Calculated properties

optB88-vdW run on HfTe (Pnma) finished: formation energy from the elements = -0.7 eV/atom
DFT (r2SCAN) run on SnCSi3 (Cm) finished: formation energy from the elements = 0.3 eV/atom
MS0 run on Rb2LiMoF6 (Fm-3m, #225) finished: formation energy from the elements = -2.7 eV/atom
DFT (r2SCAN) run on YAgOS (R-3m, #166) finished: formation energy from the elements = -2.2 eV/atom
N12 run on MgGePAs (R3m, #160) finished: formation energy from the elements = -0.1 eV/atom
DFT (r2SCAN) run on LiScTe2 (R-3m, #166) finished: formation energy from the elements = -1.4 eV/atom
DFT (r2SCAN) run on SrAl2Te4 (P4/nbm) finished: formation energy from the elements = -1.0 eV/atom
DFT (LDA) run on Mg2Sc2Pt3 (R-3m, #166) (remark: doubtful: it includes the strain energy of another functional's geometry) finished: formation energy from the elements = -1.0 eV/atom
PET-OMat-S (machine-learned potential) run on V3PdCu (I4mm, #107) finished: formation energy from the elements = -0.1 eV/atom
DFT (PBEsol) run on RbCdAs (P4/nmm, #129) finished: formation energy from the elements = -0.4 eV/atom
LAK run on MgPtNiAl (F-43m, #216) finished: formation energy from the elements = -0.7 eV/atom
DFT (LDA) run on Sn5ZnS3Se3 (R3) (remark: doubtful: it includes the strain energy of another functional's geometry) finished: formation energy from the elements = -0.3 eV/atom
r²SCAN+rVV10 run on HfZrPtS6 (Cm, #8) finished: formation energy from the elements = -1.4 eV/atom
DFT (PBEsol) run on Pt6AlGe (I-42m, #121) finished: formation energy from the elements = -0.5 eV/atom
DFT (r2SCAN) run on InGaSc4N6 (Cm) finished: formation energy from the elements = -1.4 eV/atom
rev-vdW-DF2 run on CdCoS2 (P-4m2) (remark: not the ground state; doubtful: it relaxed to a cell whose proportions differ from the given one's by over 8%) finished: formation energy from the elements = -0.1 eV/atom
DFT (r2SCAN) run on Sr2IrPtN2 (Pmmm, #47) finished: formation energy from the elements = -0.8 eV/atom
vdW-DF-cx run on YPt6B2 (P6/mmm) (remark: doubtful: it includes the strain energy of another functional's geometry) finished: formation energy from the elements = -0.6 eV/atom
PET-OMat-S (machine-learned potential) run on Al4AsN3 (P3m1) finished: formation energy from the elements = -0.9 eV/atom
DFT (r2SCAN) run on Sr2ZnN2 (C2/m, #12) finished: formation energy from the elements = -0.6 eV/atom
PET-OMAD-S (machine-learned potential) run on Cs2MgPbTe4 (I-42m) finished: formation energy from the elements = -0.7 eV/atom
DFT (PBEsol) run on Au2MgZn (P4/mmm, #123) finished: formation energy from the elements = -0.4 eV/atom
DFT (PBEsol) run on TaVGa (Imma, #74) finished: formation energy from the elements = -0.2 eV/atom
hybrid DFT (HSE06) run on KLi4NBr2 (R-3m, #166) (remark: doubtful: it includes the strain energy of another functional's geometry) finished: formation energy from the elements = -1.0 eV/atom